Computed values

Formula & Space group & Method & Average volume per atom [A^3/atom] \\
\hline
Sr3NbFe2S9 & P-3m1 & PBEsol & 20 \\
Ba$_2$TaSnO$_6$ & P4/mmm & r2SCAN & 15 \\